Relaxed structures from a DFT study of Sc on Mg's site next to interstitial H in MgO (Fm-3m)

They can include metastable forms, forms that only their symmetry keeps from distorting, and reference structures, such as a clean host or a free molecule. Many lattices were held, and may come from another functional. Learned potentials proposed many of the starting structures, and made any amorphous part.

A supercell with the defect (1 H, 38 Mg, 39 O and 1 Sc atoms), relaxed in r2SCAN:
79
Lattice="-6.3057 4.2038 -6.3057 4.2038 6.3057 -6.3057 6.3057 -4.2038 -6.3057" pbc="T T T"
O 4.199 6.304 -16.826
Mg 2.091 4.212 -14.719
O 4.193 4.225 -14.74
Mg 6.296 4.194 -14.707
O 2.123 6.314 -14.687
Mg 4.2 6.307 -14.715
O 4.058 2.245 -12.727
O -0.006 2.102 -12.616
Mg 2.056 2.121 -12.649
Mg 6.328 2.072 -12.634
O 8.407 2.091 -12.604
Mg -0.005 4.21 -12.613
O 2.069 4.235 -12.612
Mg 4.185 4.247 -12.649
O 6.302 4.191 -12.605
O -0.006 6.313 -12.604
Mg 2.1 6.316 -12.603
Mg 0 8.419 -12.602
H 5.268 1.036 -11.576
Sc 4.279 2.028 -10.584
Mg 2.057 -0.037 -10.492
Mg 6.325 -0.023 -10.537
O 8.401 0.003 -10.516
O -2.077 2.129 -10.508
Mg -0.003 2.103 -10.517
O 2.101 2.093 -10.522
Mg 8.427 2.116 -10.493
Mg -2.094 4.21 -10.505
O 0.006 4.206 -10.513
Mg 2.1 4.214 -10.521
O 4.217 4.208 -10.522
Mg 6.343 4.248 -10.491
O -2.108 6.301 -10.511
Mg -0.007 6.304 -10.505
O 2.101 6.305 -10.506
Mg -2.114 8.402 -10.514
O -0.029 8.379 -10.507
O 4.059 -0.115 -10.366
O 6.419 2.245 -10.366
O 4.197 -2.134 -8.381
Mg 6.292 -2.1 -8.418
O 2.075 -0.008 -8.378
Mg 4.185 -0.04 -8.364
O 6.296 0.004 -8.417
Mg -2.094 2.107 -8.405
O 0.007 2.077 -8.438
Mg 2.098 2.091 -8.401
O 4.216 2.092 -8.407
Mg 6.341 2.121 -8.363
Mg -4.203 4.215 -8.397
O -2.098 4.212 -8.404
Mg 0.022 4.183 -8.432
O 2.139 4.194 -8.443
Mg 4.217 4.213 -8.405
O 6.309 4.237 -8.376
O -4.235 6.31 -8.436
Mg -2.122 6.322 -8.43
O -0.005 6.296 -8.405
Mg 2.104 6.294 -8.404
O 0.129 4.076 -6.434
Mg 4.201 -2.116 -6.297
O -0.001 0.003 -6.296
Mg 2.103 -0.008 -6.3
O 4.208 -0.008 -6.299
O -2.099 2.107 -6.297
Mg 0.019 2.079 -6.326
O 2.133 2.072 -6.307
Mg 4.208 2.095 -6.298
O -4.2 4.214 -6.297
Mg -2.077 4.183 -6.327
Mg 2.126 4.181 -6.327
O 4.204 4.201 -6.309
Mg 4.201 6.304 -6.31
Mg 0 0.01 -4.201
O 2.103 0.003 -4.2
Mg -2.123 2.079 -4.186
O -0.01 2.103 -4.212
Mg 2.096 2.099 -4.212
O 0 0 -2.103

A supercell with the defect (1 H, 38 Mg, 39 O and 1 Sc atoms), relaxed in HSE06:
79
Lattice="-6.3057 4.2038 -6.3057 4.2038 6.3057 -6.3057 6.3057 -4.2038 -6.3057" pbc="T T T"
O 4.198 6.304 -16.826
Mg 2.091 4.212 -14.719
O 4.193 4.225 -14.74
Mg 6.295 4.194 -14.707
O 2.123 6.314 -14.687
Mg 4.2 6.307 -14.715
O 4.056 2.247 -12.721
O -0.005 2.102 -12.616
Mg 2.056 2.121 -12.65
Mg 6.329 2.072 -12.635
O 8.407 2.091 -12.604
Mg -0.005 4.21 -12.613
O 2.068 4.236 -12.612
Mg 4.185 4.247 -12.649
O 6.302 4.191 -12.605
O -0.007 6.313 -12.604
Mg 2.099 6.317 -12.602
Mg -0.001 8.42 -12.601
H 5.272 1.032 -11.579
Sc 4.278 2.028 -10.584
Mg 2.056 -0.038 -10.491
Mg 6.326 -0.025 -10.537
O 8.4 0.003 -10.516
O -2.077 2.129 -10.508
Mg -0.002 2.102 -10.516
O 2.107 2.094 -10.521
Mg 8.425 2.116 -10.492
Mg -2.093 4.21 -10.505
O 0.007 4.206 -10.513
Mg 2.1 4.215 -10.521
O 4.217 4.203 -10.522
Mg 6.343 4.248 -10.491
O -2.108 6.301 -10.51
Mg -0.007 6.304 -10.505
O 2.101 6.306 -10.505
Mg -2.115 8.402 -10.514
O -0.029 8.379 -10.507
O 4.057 -0.11 -10.364
O 6.414 2.247 -10.364
O 4.198 -2.134 -8.38
Mg 6.292 -2.1 -8.418
O 2.074 -0.009 -8.377
Mg 4.185 -0.041 -8.363
O 6.296 0.004 -8.417
Mg -2.094 2.107 -8.405
O 0.007 2.076 -8.44
Mg 2.098 2.091 -8.401
O 4.216 2.092 -8.413
Mg 6.342 2.122 -8.363
Mg -4.203 4.215 -8.397
O -2.097 4.213 -8.404
Mg 0.023 4.183 -8.432
O 2.141 4.195 -8.444
Mg 4.217 4.214 -8.405
O 6.31 4.239 -8.375
O -4.236 6.31 -8.437
Mg -2.123 6.323 -8.427
O -0.006 6.296 -8.404
Mg 2.104 6.295 -8.405
O 0.132 4.073 -6.438
Mg 4.201 -2.116 -6.297
O -0.002 0.002 -6.295
Mg 2.103 -0.009 -6.3
O 4.209 -0.008 -6.299
O -2.099 2.108 -6.297
Mg 0.019 2.079 -6.326
O 2.135 2.07 -6.308
Mg 4.208 2.095 -6.299
O -4.2 4.213 -6.297
Mg -2.077 4.182 -6.329
Mg 2.126 4.181 -6.327
O 4.204 4.2 -6.31
Mg 4.201 6.304 -6.31
Mg 0 0.01 -4.201
O 2.103 0.003 -4.2
Mg -2.123 2.082 -4.185
O -0.011 2.103 -4.212
Mg 2.096 2.098 -4.212
O 0 0 -2.104

A supercell with the defect (1 H, 38 Mg, 39 O and 1 Sc atoms), relaxed in PBEsol:
79
Lattice="-6.3057 4.2038 -6.3057 4.2038 6.3057 -6.3057 6.3057 -4.2038 -6.3057" pbc="T T T"
O 4.199 6.304 -16.826
Mg 2.092 4.211 -14.718
O 4.195 4.224 -14.739
Mg 6.297 4.195 -14.708
O 2.122 6.313 -14.688
Mg 4.2 6.307 -14.715
O 4.061 2.242 -12.72
O -0.006 2.102 -12.616
Mg 2.057 2.12 -12.647
Mg 6.327 2.075 -12.633
O 8.407 2.091 -12.604
Mg -0.005 4.209 -12.613
O 2.07 4.234 -12.612
Mg 4.186 4.246 -12.647
O 6.302 4.192 -12.605
O -0.006 6.313 -12.604
Mg 2.099 6.316 -12.602
Mg 0 8.419 -12.602
H 5.268 1.037 -11.575
Sc 4.276 2.03 -10.582
Mg 2.058 -0.034 -10.492
Mg 6.324 -0.022 -10.534
O 8.401 0.003 -10.516
O -2.078 2.127 -10.508
Mg -0.002 2.102 -10.517
O 2.106 2.093 -10.522
Mg 8.426 2.115 -10.494
Mg -2.094 4.21 -10.505
O 0.007 4.205 -10.513
Mg 2.102 4.212 -10.521
O 4.218 4.204 -10.523
Mg 6.34 4.247 -10.492
O -2.108 6.301 -10.511
Mg -0.006 6.303 -10.505
O 2.102 6.304 -10.505
Mg -2.114 8.402 -10.515
O -0.027 8.38 -10.507
O 4.062 -0.109 -10.369
O 6.413 2.242 -10.369
O 4.198 -2.133 -8.382
Mg 6.292 -2.101 -8.418
O 2.075 -0.007 -8.378
Mg 4.186 -0.038 -8.364
O 6.296 0.004 -8.416
Mg -2.095 2.107 -8.405
O 0.006 2.078 -8.438
Mg 2.099 2.092 -8.402
O 4.216 2.092 -8.411
Mg 6.339 2.12 -8.364
Mg -4.203 4.215 -8.398
O -2.098 4.212 -8.405
Mg 0.021 4.184 -8.432
O 2.139 4.194 -8.443
Mg 4.217 4.211 -8.407
O 6.309 4.236 -8.377
O -4.234 6.31 -8.435
Mg -2.121 6.322 -8.429
O -0.005 6.296 -8.405
Mg 2.104 6.294 -8.404
O 0.125 4.079 -6.432
Mg 4.201 -2.116 -6.297
O -0.001 0.002 -6.295
Mg 2.103 -0.008 -6.3
O 4.208 -0.008 -6.298
O -2.099 2.107 -6.297
Mg 0.018 2.08 -6.325
O 2.133 2.073 -6.307
Mg 4.208 2.096 -6.298
O -4.2 4.214 -6.297
Mg -2.08 4.184 -6.326
Mg 2.126 4.182 -6.326
O 4.205 4.2 -6.31
Mg 4.201 6.304 -6.311
Mg 0 0.01 -4.201
O 2.102 0.004 -4.2
Mg -2.122 2.08 -4.186
O -0.011 2.103 -4.212
Mg 2.096 2.1 -4.212
O 0 0 -2.104

A supercell with the defect (1 H, 38 Mg, 39 O and 1 Sc atoms), relaxed in RPBE:
79
Lattice="-6.3057 4.2038 -6.3057 4.2038 6.3057 -6.3057 6.3057 -4.2038 -6.3057" pbc="T T T"
O 4.199 6.304 -16.826
Mg 2.092 4.211 -14.719
O 4.195 4.224 -14.74
Mg 6.297 4.194 -14.708
O 2.123 6.313 -14.687
O 4.064 2.239 -12.727
O -0.007 2.102 -12.617
Mg 2.056 2.119 -12.648
Mg 6.323 2.072 -12.63
O 8.407 2.09 -12.604
Mg -0.006 4.208 -12.614
O 2.071 4.233 -12.612
Mg 4.187 4.247 -12.648
O 6.301 4.19 -12.604
O -0.005 6.312 -12.603
Mg 2.1 6.315 -12.602
Mg 0.001 8.42 -12.601
H 5.265 1.039 -11.573
Sc 4.276 2.03 -10.582
Mg 2.057 -0.035 -10.493
Mg 6.32 -0.018 -10.537
O 8.401 0.003 -10.517
O -2.078 2.127 -10.508
Mg -0.003 2.103 -10.517
O 2.101 2.093 -10.522
Mg 8.43 2.114 -10.494
Mg -2.095 4.21 -10.505
O 0.006 4.206 -10.514
Mg 2.101 4.212 -10.521
O 4.218 4.208 -10.522
Mg 6.341 4.248 -10.492
O -2.108 6.301 -10.512
Mg -0.006 6.302 -10.505
O 2.102 6.303 -10.505
Mg -2.113 8.402 -10.515
O -0.027 8.379 -10.507
O 4.065 -0.115 -10.371
O 6.419 2.239 -10.371
O 4.197 -2.134 -8.381
Mg 6.291 -2.1 -8.419
Mg -0.003 0.001 -8.409
O 2.076 -0.007 -8.379
Mg 4.186 -0.038 -8.363
O 6.295 0.005 -8.417
Mg -2.094 2.107 -8.405
O 0.006 2.079 -8.437
Mg 2.098 2.093 -8.401
O 4.216 2.092 -8.405
Mg 6.34 2.12 -8.363
Mg -4.202 4.216 -8.397
O -2.098 4.213 -8.405
Mg 0.02 4.185 -8.433
O 2.138 4.193 -8.442
Mg 4.218 4.212 -8.406
O 6.309 4.236 -8.377
O -4.235 6.311 -8.437
Mg -2.12 6.321 -8.433
O -0.005 6.295 -8.405
Mg 2.103 6.293 -8.403
O 0.122 4.083 -6.429
Mg 4.2 -2.117 -6.296
O -0.001 0.003 -6.295
Mg 2.103 -0.008 -6.299
O 4.207 -0.008 -6.297
O -2.099 2.107 -6.297
Mg 0.017 2.079 -6.324
O 2.132 2.074 -6.307
Mg 4.208 2.096 -6.298
O -4.198 4.215 -6.296
Mg -2.077 4.188 -6.323
Mg 2.126 4.183 -6.325
O 4.206 4.201 -6.31
Mg 4.202 6.304 -6.311
Mg 0.001 0.01 -4.2
O 2.103 0.005 -4.2
Mg -2.121 2.077 -4.187
O -0.011 2.103 -4.212
Mg 2.095 2.101 -4.213
O 0 0 -2.104
